{"compound": "CsScCdBr6", "space_group": "P312", "system": "Se substituting for Br, 1 in 18", "method": "vdW-DF2", "computed largest spacing between adjacent energy levels near the Fermi level [eV]": 1.928, "computed gap between the highest occupied and lowest unoccupied levels [eV]": 0.310}
{"compound": "BaO (barium oxide)", "space_group": "P6_3/mmc", "system": "(10-10) facet, 15.6 Å thick", "measured": "BaO (Fm-3m): electron affinity = 1.3 eV", "method": "vdW-DF2", "electron affinity (EA) [eV]": 2.01}
{"compound": "GaAlRh4FeAg", "space_group": "I-4m2", "method": "PET-OMat-S (machine-learned potential)", "formation energy per atom [eV/atom]": -0.39}
{"compound": "Ge2STe", "space_group": "Pmc21", "method": "HSE06", "computed E_gap [eV]": 1.04}
{"compound": "Cr3Si-type SnMo3", "system": "Ge on the Mo site, 1 out of 24", "method": "PBEsol", "density of states within about 0.4 eV of the Fermi energy [states/eV per atom]": 0.594}
{"compound": "intermetallic Pd8CuIn2", "space_group": "C2/m", "system": "(100) facet, 6.7 Å thick", "method": "HSE06", "density of states within about 0.2 eV of the Fermi energy [states/eV per atom]": 0.391}
{"compound": "In3AlAs4", "space_group": "Amm2", "method": "DD-PBE0", "computed largest spacing between adjacent energy levels near the Fermi level [eV]": 0.532, "computed gap between the highest occupied and lowest unoccupied levels [eV]": 0.532}
{"compound": "ZrSSe", "space_group": "Pmn2_1", "system": "two-dimensional structure, 3 layers thick", "method": "rVV10", "cleavage energy [J/m²]": 0.37}
{"compound": "intermetallic RuRh2Co2Al5", "space_group": "Cm", "method": "r²SCAN+rVV10", "computed E_gap [eV]": 0.00}
{"compound": "intermetallic Sc2Pt5Zn", "system": "thin film exposing the (100) face, with a thickness of about 8 Å, orientation given in the ordered crystal's own axes", "method": "optB86b-vdW", "computed E_gap [eV]": 0.00}
{"compound": "TiWSi", "space_group": "Pnma", "system": "Nb substituting for Ti, 1 in 8", "method": "HSE06", "density of states within about 0.4 eV of the Fermi energy [states/eV per atom]": 0.357}
{"compound": "Fe2NiAs (iron nickel arsenide)", "space_group": "I-4", "method": "HSE06", "density of states within about 0.4 eV of the Fermi energy [states/eV per atom]": 0.331, "spin polarisation in the vicinity of the Fermi level [%]": -29.94, "maximum local spin moment [Bohr magnetons]": 3.061}
{"compound": "ZrSn2Se6 (zirconium tin selenide)", "system": "neutral antisite Se on the Sn sublattice in a sheet, 36-atom simulation cell, with respect to the elemental phases", "method": "r²SCAN+SOC", "remark": "doubtful: it includes the strain energy of another functional's geometry", "E_f [eV]": 1.73}
{"compound": "intermetallic TaMo5Mn2Ru4", "space_group": "I4mm", "method": "HISS", "computed E_gap [eV]": 0.00}
{"compound": "ordered Mg0.5Hg0.5Se", "space_group": "Cm", "method": "r2SCAN", "atomic volume [Å³ per atom]": 27.9}
{"compound": "α-quartz GeO2", "system": "(10-11) facet, 3.4 Å thick", "method": "r²SCAN+D3(BJ)", "ionisation energy [eV]": 7.33}
{"compound": "Sn2SiGe2", "space_group": "Cm", "system": "P substituting for Ge (next to 1 Ge, 1 Si and 2 Sn), 25% P", "method": "TM", "density of states within about 0.4 eV of the Fermi energy [states/eV per atom]": 0.268}
{"compound": "Ga2Al3P5", "space_group": "R3m", "system": "(11-20) surface, 7.7 Å film", "method": "HSEsol", "computed E_gap [eV]": 1.96}
{"compound": "BaPb2SrO4", "space_group": "Cmmm", "method": "PBEsol", "shear modulus (VRH average) [GPa]": 43.95, "VRH-averaged elastic modulus E [GPa]": 113.8, "frequency of the highest optical mode at Γ in the computed cell [1/cm]": 403.6, "νH": 0.295, "isotropic aggregate VP [km/s]": 4.310, "speed of sound (shear waves, polycrystal) [km/s]": 2.324}
{"compound": "Rb2HOBr", "space_group": "P2_1/m", "system": "(010) facet, 8.8 Å thick", "method": "LDA", "remark": "doubtful: it includes the strain energy of another functional's geometry", "E_surf [J/m²]": 0.29}
{"compound": "Ti3CrRu4", "space_group": "P4/mmm", "system": "(110) surface, 10.7 Å film", "method": "r2SCAN", "avg. NN distance rNN [Å]": 2.574, "height difference between the highest and lowest nuclei in the film [Å]": 8.750, "smallest interatomic separation [Å]": 2.468}
{"compound": "In2La2TlRb3O8", "space_group": "C2/m", "method": "PBEsol", "formation energy per atom [eV/atom]": -1.99}
{"compound": "Ni6In2C", "space_group": "Fm-3m", "system": "neutral C interstitial, 36-atom cell", "method": "PBEsol", "density of states within about 0.4 eV of the Fermi energy [states/eV per atom]": 0.576}
{"compound": "LaZrAs (lanthanum zirconium arsenide)", "space_group": "P4/nmm", "method": "PET-MAD-S 1.6 (machine-learned potential)", "atomic volume [Å³ per atom]": 24.7}
{"compound": "intermetallic Ba2SrIn", "space_group": "P4/mmm", "method": "PET-MAD-S 1.6 (machine-learned potential)", "formation energy per atom [eV/atom]": -0.31}
{"compound": "NpSi3 (neptunium silicide)", "space_group": "P4/mmm", "system": "Sr on the Np site, 1 out of 8", "method": "r2SCAN", "density of states within about 0.4 eV of the Fermi energy [states/eV per atom]": 0.633, "spin polarisation in the vicinity of the Fermi level [%]": 11.39, "maximum local spin moment [Bohr magnetons]": 2.994}
{"compound": "Sc3Zr5N8 (scandium zirconium nitride)", "space_group": "R-3m", "system": "neutral N monovacancy (next to 2 Sc and 4 Zr), 32-atom supercell", "method": "HSE06", "density of states within about 0.4 eV of the Fermi energy [states/eV per atom]": 0.207}
{"compound": "MgPt3O6 (magnesium platinum oxide)", "space_group": "Cmmm", "system": "Sc on the Mg site, 1 out of 4", "method": "AM05", "remark": "doubtful: it includes the strain energy of another functional's geometry", "substitutional energy [eV]": -1.70}
{"compound": "intermetallic La2AgCu", "space_group": "Pmc2_1", "method": "r2SCAN", "unit-cell edge length a [Å]": 4.811, "lattice constant b [Å]": 5.826, "lattice parameter c [Å]": 7.624, "ρ_calc [g cm⁻³]": 6.982, "avg. NN distance rNN [Å]": 2.947, "smallest interatomic separation [Å]": 2.836}
{"compound": "RhSn2", "space_group": "Fm-3m", "method": "r²SCAN+SOC", "density of states within about 0.2 eV of the Fermi energy [states/eV per atom]": 0.359, "average vF [10⁵ m/s]": 8.464}
{"compound": "Nb4Mo3Cr", "space_group": "P4/mmm", "system": "(110) surface, 6.7 Å film", "method": "SOGGA", "E_vac − EF [eV]": 4.62}
{"compound": "Cu2HfS2Se", "space_group": "P-1", "system": "Br substituting for Se, 1 in 4", "method": "HSE06", "computed largest spacing between adjacent energy levels near the Fermi level [eV]": 1.730, "computed gap between the highest occupied and lowest unoccupied levels [eV]": 0.000}